{"formula": "magnesia", "case": "+1.2% biaxial strain in the (110) plane", "xc": "r2SCAN", "theoretical E_g^dir [eV]": 5.469, "experiment": "unstrained MgO (NaCl type, Fm-3m): band gap = 8.0 eV"}
{"formula": "LaZrC", "sg": "Pmmn", "xc": "r2SCAN", "total EPC strength λ": 0.468, "electron mean free path (EMFP) at 300 K [nm]": 3.324}
{"formula": "Ga₂NAs", "sg": "P-4m2", "case": "+4.5% shear strain between [110] and [001]", "xc": "PBEsol", "lowest zone-center optical phonon frequency (negative if imaginary) [1/cm]": 59.11}
{"formula": "RuIrGe₂", "sg": "P4/mmm", "case": "on the lattice of RuNiGe2", "xc": "HSE06", "DOS near E_F (about ±0.2 eV) [states/eV per atom]": 0.425, "mean Fermi velocity ⟨v_F⟩ [10⁵ m/s]": 5.660}
{"formula": "iron diarsenide", "sg": "I4/mcm", "xc": "HSE06", "DOS near E_F (about ±0.2 eV) [states/eV per atom]": 0.430}
{"formula": "Hf₂LiIn", "sg": "P4/mmm", "xc": "r2SCAN", "DOS near E_F (about ±0.2 eV) [states/eV per atom]": 0.432, "mean Fermi velocity ⟨v_F⟩ [10⁵ m/s]": 3.558, "direction-averaged Drude plasma frequency [eV]": 3.010, "ħω_p,ab [eV]": 3.041, "intraband plasma frequency ω_p (E ∥ c) [eV]": 2.949, "ρ_0λ averaged over transport directions [10⁻¹⁶ Ω m²]": 23.65}
{"formula": "C11b Cr₂Al", "xc": "r2SCAN", "lowest zone-center optical phonon frequency (negative if imaginary) [1/cm]": 234.8}
{"formula": "NiNbAl2", "sg": "P4/mmm", "xc": "PBEsol", "remark": "without LO-TO splitting", "top zone-centre optical mode [1/cm]": 399}
{"formula": "BaCdO2", "sg": "R-3m", "xc": "r2SCAN", "CBM effective mass [mₑ]": 0.30}
{"formula": "Ge₂AlTaO₆", "sg": "Pmm2", "xc": "HSE06", "theoretical E_g^dir [eV]": 3.400}
{"formula": "Ba₄PI₄Br", "sg": "C2/m", "case": "+1.6% biaxial strain in the (100) plane", "xc": "r2SCAN", "theoretical E_g^dir [eV]": 2.039}
{"formula": "Ir4S3OCl4", "sg": "P3m1", "xc": "LDA", "remark": "doubtful", "CBM effective mass [mₑ]": 0.99}
{"formula": "SrCaPt₂Ga", "sg": "Imm2", "case": "-1.5% biaxial strain in the (010) plane", "xc": "SevenNet-0 (machine-learned potential)", "volume [Å^3/atom]": 22.6}
{"formula": "zinc tin antimonide", "sg": "I-42d", "case": "+3.6% biaxial strain in the (001) plane", "xc": "optPBE-vdW", "lowest zone-center optical phonon frequency (negative if imaginary) [1/cm]": 43.01}
{"formula": "BaRh₂GeAs", "sg": "I4mm", "xc": "MACE-MPA-0 (machine-learned potential)", "bulk modulus B [GPa]": 72}
{"formula": "gallium niobate", "sg": "I-4m2", "xc": "MACE-MPA-0+D3(BJ) (machine-learned potential)", "c44 [GPa]": 38.61, "Poisson's ratio (Hill)": 0.376, "longitudinal acoustic velocity (polycrystalline average) [km s⁻¹]": 6.819, "transverse acoustic velocity v_T in polycrystalline form [km s⁻¹]": 3.038, "Debye temperature derived from elastic moduli [K]": 439.6}